[HSE] Bi₃AlO (Pm-3m): density of states within about 0.2 eV of the Fermi level = 0.569 states/eV per atom